{"compound": "HfSi3", "space_group": "Pmma", "method": "r²SCAN", "average volume per atom [Å³ per atom]": 18.5}
{"compound": "BaAl2Ge", "space_group": "Amm2", "method": "r²SCAN", "average volume per atom [Å³ per atom]": 24.9}
{"compound": "V3As2Se3", "space_group": "C2/m", "method": "r²SCAN+rVV10", "average volume per atom [Å³ per atom]": 17.5}
{"compound": "SiO (silicon monoxide)", "space_group": "C2221", "method": "r²SCAN", "average volume per atom [Å³ per atom]": 15.3}
{"compound": "Fe4Mo3O14", "space_group": "I-42m", "method": "r²SCANh", "average volume per atom [Å³ per atom]": 10.9}
{"compound": "LiTa12O12", "space_group": "Pmm2", "method": "r²SCAN", "average volume per atom [Å³ per atom]": 12.1}
{"compound": "CoWO4(CO2)", "space_group": "C2/m", "method": "r²SCAN+U+rVV10", "average volume per atom [Å³ per atom]": 13.4}
{"compound": "KNa2Sc2TiSe6", "space_group": "P-3m1", "method": "r²SCAN", "average volume per atom [Å³ per atom]": 23.4}
{"compound": "NiNb2N4", "space_group": "C2/m", "method": "r²SCAN", "average volume per atom [Å³ per atom]": 12.0}
{"compound": "YNiTiS5", "space_group": "Pbam", "method": "r²SCAN+rVV10", "average volume per atom [Å³ per atom]": 19.2}
{"compound": "BaSrMgWO6", "space_group": "F-43m", "method": "r²SCAN", "average volume per atom [Å³ per atom]": 12.9}
{"compound": "ordered In0.25Al0.75N", "space_group": "I-42m", "method": "r²SCAN", "average volume per atom [Å³ per atom]": 11.5}